Formula & Symmetry & Method & Remark & Formation energy [eV/atom] \\
\hline
orthorhombic Pt-Au compound Pt3Au7 & Amm2 & optPBE-vdW & doubtful: it includes the strain energy of another functional's geometry & 0.08 \\
tetragonal La-Pd-Au-Sn compound LaPdAuSn2 & P4/nmm & TPSS & doubtful: it includes the strain energy of another functional's geometry & -0.75 \\